Computed values

| Formula | Space group | Functional | Formation energy [eV/atom] |
|---|---|---|---|
| Fe3CoNi2 | P4/mmm | SevenNet-0 (machine-learned potential) | -0.1 |